Simulation summary

According to r2SCAN meta-GGA, a near-interface As dangling bond with two As-Ga back bonds in Al2O3/As-terminated GaAs(001) (0.7 Å into the GaAs from interface 1, the upper As-terminated (001) face of GaAs against Al2O3, total charge 0, reaction: As-H + H′2 → As-H′ + HH′) (remark: one path at one site in one model; an end point may not be fully relaxed; the path dips below its end; not checked against measurements) has an energy of the final state relative to the neutral passivated site alone and H2 in the gas of 0.32 eV.